Simulation summary

With PBEsol ΔSCF on r2SCAN+rVV10 geometries, we obtain for a C atom (in a molecule with no bond to the surface; bonded to H, C and N; 0.2 Å above the adsorbate-free surface's top heavy atom) of intact adsorbed imidazole on α-cristobalite SiO2 (101) with a trimethylsiloxy grafting density of 2.4 nm⁻² and a surface OH density of 2.4 nm⁻² (θ = 0.61 nm⁻²) (remark: not checked against measurements; one of several forms of this termination) a core-level C 1s binding-energy shift (relative to C bonded to H, C and N in gaseous imidazole, 1.37 and 1.37 Å from its heavy neighbours) of -0.49 eV.
Calculations on a C atom (in C8H20HfN2; bonded to 2 H, N and C; one of 4 alike) of the adsorbed product of the step O-H* + O-Hf(NEt2)3* → (O)2Hf(NEt2)2* + HNEt2 (earlier: Hf(NEt2)4 binds at O-H and loses NEt2 as HNEt2) on hydroxylated monoclinic HfO2(-111), with 2.3 terminal OH and 2.3 bridging OH per nm² (coverage 0.76 per nm²) with HSE06 ΔSCF on r2SCAN+rVV10 geometries (remark: not checked against measurements; the product may have lower forms) yield a core-level C 1s binding-energy shift (relative to C bonded to 2 H, N and C in gaseous Hf(NEt2)4, a mean over 8 such atoms) of -0.56 eV.